Simulation summary

crystal & symmetry & case & method & remark & result \\
\hline
α-PdCl₂ (110) & - & reaction PdBr* + Cl* → Pd vacancy + PdClBr(g) at a top Pd atom (originally bonded to 4 Cl), 1.55 nm² cell & HSE06-D3(BJ)//r2SCAN+rVV10 & not checked against measurements; another spin state is close in energy & energy cost of releasing the etch product from the surface into the gas phase 5.66 eV \\
diamond cubic Si & Fd-3m & substitutional Pt paired with substitutional Te, net spin 0 μB at charge +2 and 1 μB at charge +1 & DD-r2SCAN & such values missed their lab check & reorganisation energy λ for q = +2, starting at the q = +1 equilibrium geometry 0.13 eV; electron–phonon coupling strength (Huang–Rhys factor) in charge state +2, from the geometry of charge state +1 7.5; effective mode energy in charge state +2, one-dimensional +2/+1 configuration coordinate 17 meV; reorganisation energy λ for q = +1, starting at the q = +2 equilibrium geometry 0.13 eV; electron–phonon coupling strength (Huang–Rhys factor) in charge state +1, from the geometry of charge state +2 7.5; effective mode energy in charge state +1, one-dimensional +2/+1 configuration coordinate 17 meV \\
3C-SiC & F-43m & Fe on Si's site, charge +2, 2 unpaired electrons, no free-carrier scattering, 1e20 defects/cm³ & r2SCAN + T-matrix and Boltzmann transport & this method missed its lab check on dopants that give free carriers; the defect's scattering is probably a little low; leaves out scattering by the defect's spin or reorientation; may not be converged in the phonon mesh & LTC at 300 K with the defect modelled solely by changes in interatomic force constants 347 W/mK \\
the gas-phase protolysis GeCl(NH2)3 + NH3 → Ge(NH2)4 + HCl & - & - & r2SCAN-D4//ωB97X-D3(BJ) & the same calculation in ωB97M-V missed its lab check on activation energies & ΔH_TS (298 K, singlet, step 1 of 2, vs. separated reactants) 16.0 kJ/mol \\
reaction Ru(C6H6)(chd)* + O* → Ru(chd)* + cyclo[CH(O)CHCHCHCHCH]* on Ru(10-11) & - & chd: 1,3-cyclohexadiene & r2SCAN+rVV10//rev-vdW-DF2 & this method puts whole depositions too far uphill; an adsorbate's ring lies on the surface, and has nearly left its metal & ΔE_rxn (species adsorbed separately) -2.37 eV \\
splitting of chemisorbed Ir(C₂H₄) into a iridium adatom and adsorbed C₂H₄ on Ir(100) & - & - & rev-vdW-DF2 & this method puts whole depositions too far uphill & ΔE_rxn (species adsorbed separately) 0.26 eV \\
La,Gd-codoped polar orthorhombic (Pca2_1) Hf₀.₅Zr₀.₅O₂ with La on 3.12% and Gd on 3.12% of the cation sites and compensating vacancies on 1.56% of the O sites & - & stress-free, one quasi-random Hf15Zr15LaGdO63 cell & HSE06 on r2SCAN+rVV10 geometries & not checked against measurements; 4f levels left out & calculated VBM–CBM gap (counting any defect levels) 4.93 eV \\
a-InGaZnO₄ terminated by OH at an areal density of 6.9 nm⁻² & - & band of the bend of OH bonded to Ga and In (mixed with the bend of OH bonded to two Zn; the 3rd highest in wavenumber of 4 such; one mode per cell) at the reacting site after the step O-H* + WF6 → O-WF5* + HF, 1.2 nm² cell & rev-vdW-DF2 & such values missed their lab check in r2SCAN+rVV10; one small patch, and a learned potential made the glass; the product may have lower forms & wave number (harmonic) 856 cm-1 \\
CoSi & P2₁3 & antisite mixing between the sublattices, long-range order parameter 0.90, where 1 is ordered and 0 random, begun with parallel moments & PBEsol & - & electronic density of states at the Fermi energy, N(E_F) 0.37 states/(eV atom); excess energy per atom over the defect-free crystal 0.122 eV atom⁻¹ \\
Si-O bond breaking by F⁻(aq) in SiO₂ modeled as a Si(OSiH₃)₃-OH cluster & - & 3 further explicit waters, etchant at 1 mol/L, associative path & r2SCAN-D4/SMD//B3LYP-D4 & this method missed its lab check & Gibbs free energy of the product complex relative to the separated reactants at 25 °C 77.7 kJ/mol \\
monoclinic Ga₂O₃ & - & Hf substituting for Ga paired with Li substituting for Ga, in its lowest form at each charge & HSE06 & the supercell may bias an open shell's anisotropy; not checked against measurements & lowest eigenvalue of the elastic dipole tensor in charge state +1, with the Fermi level at the VBM (positive for lattice expansion) 9.3 eV; middle eigenvalue of the elastic dipole tensor, charge state +1, E_F at the valence band maximum (positive for lattice expansion) 11.9 eV; largest principal value of the elastic dipole tensor in charge state +1 with the Fermi level at the VBM (positive for lattice expansion) 13.2 eV \\
amorphous In-Ga-Zn-O (In:Ga:Zn = 2:1:3) & - & Zn atom (bonded to 4 O; 3.62 Å from the defect) at an O vacancy holding one H (charge -1; as H on metal; the missing O was bonded to 2 In and 1 Ga; nearest metals In at 1.9 Å, Ga at 1.9 Å, In at 2.4 Å, Zn at 2.6 Å and Zn at 3.3 Å) & LAK on r2SCAN geometries & such values missed their lab check; a learned potential made the glass; it may ionize in a larger cell; metals trap two of the electrons, and in HSE06 such forms are almost never as stable as charge +1 & ⁶⁷Zn NQCC (C_Q) 26.8 MHz \\
Ruddlesden–Popper (RP) compound Ba₅Sn₄O₁₃ & - & stress-free, space group I4/mmm, the ideal Ruddlesden-Popper cell's axes a ≤ b & PBEsol on r2SCAN+rVV10 geometries & not checked against measurements & mean Born dynamical charge of barium in the a direction 2.71 e; mean Born charge of barium in the b direction 2.71 e; mean Born effective charge Z*_cc of Ba 2.85 e; mean Born dynamical charge of tin in the a direction 4.44 e; mean Born charge of tin in the b direction 4.44 e; mean Born effective charge Z*_cc of Sn 4.15 e \\
the reaction Ni(tmeda)Cl2(g) + 6 [AlH(CH3)2]2(g) → NiAl3(s) + 7 Al(CH3)3(g) + 2 Al(CH3)2Cl(g) + CH3N(CH3)CH2CH2NCH2(g) + 13/2 H2(g) & - & tmeda: tetramethylethylenediamine & optB88-vdW//rev-vdW-DF2 & this method missed its lab check, putting depositions too far uphill & ZPE-uncorrected reaction energy (electronic energies only) 2.22 eV; ΔG at 200 °C with each gas at 1 bar -5.43 eV; ΔG at 300 °C with each gas at 1 bar -6.85 eV; ΔG at 400 °C with each gas at 1 bar -8.28 eV \\
polar orthorhombic (Pca21) HfO₂ with Ce on 12.5% of the cation sites & - & (001) film at 0% biaxial strain, one quasi-random Hf28Ce4O64 cell, uniform polarization reversal with oxygen crossing the cation planes, through Pbcm & PBEsol & not checked against measurements & activation barrier for ferroelectric switching 166.1 meV per formula unit; energy difference between the reversed and initial states at fixed dopant positions -0.3 meV per formula unit; spontaneous polarization P_s (half the switched charge along c) 71.6 μC cm⁻² \\
an isolated pair of neutral Re and Os atoms & - & lowest electronic state found, spin-unrestricted & scalar-relativistic r2SCAN & - & expectation value of S² at a separation of 0.45 Å 3.76; expectation value of S² at a separation of 0.5 Å 0.76; expectation value of S² at a separation of 0.6 Å 0.75; expectation value of S² at a separation of 0.7 Å 3.76; expectation value of S² at a separation of 0.8 Å 3.76; expectation value of S² at a separation of 0.9 Å 3.76 \\